Simulation summary

Q: What does r2SCAN with spin–orbit coupling give for GdBiF<sub>6</sub> [Amm2]?
A: The spin magnetisation is 0.78 T.

Task: estimate the r2SCAN with spin–orbit coupling result for Nb<sub>3</sub>Co<sub>3</sub>C [Fd-3m].
Answer: spin magnetisation 0.55 T

Task: estimate the r2SCAN with spin–orbit coupling result for Mo<sub>3</sub>Cr [Fm-3m].
Answer: spin magnetisation 0.07 T

Q: What does r2SCAN with spin–orbit coupling give for KVBrCl<sub>4</sub> [C2/m]?
A: The spin magnetisation is 0.06 T.

Task: estimate the r2SCAN with spin–orbit coupling result for B2 ZrCo [Pm-3m].
Answer: spin magnetisation 0.35 T

Task: estimate the r2SCAN with spin–orbit coupling result for MnPd<sub>5</sub>In<sub>4</sub> [P4/mmm].
Answer: spin magnetisation 0.30 T

Task: estimate the r2SCAN with spin–orbit coupling result for Ca2CrO4Cl [Pbcm].
Answer: spin magnetisation 0.10 T

Q: What does r2SCAN with spin–orbit coupling give for Cu<sub>2</sub>MnAl Heusler alloy?
A: The spin magnetisation is 0.85 T.
Experiment gives it a saturation magnetisation of 0.912 T (low temperature, T to 0 K).

Task: estimate the r2SCAN with spin–orbit coupling result for Zr4Mn7Ge6 [Im-3m].
Answer: spin magnetisation 0.59 T

Q: What does r2SCAN with spin–orbit coupling give for K<sub>3</sub>CrF<sub>6</sub> [Fm-3m]?
A: The spin magnetisation is 0.21 T.

Task: estimate the r2SCAN with spin–orbit coupling result for ZrMnRhIr [F-43m].
Answer: spin magnetisation 0.91 T

Task: estimate the r2SCAN with spin–orbit coupling result for GdScCCl<sub>2</sub> [P3m1].
Answer: spin magnetisation 0.81 T